Computed values

## YNbMo2 (P2/m)
PBEsol results
average Y-site bond length (14 nearest neighbors): 3.126 Å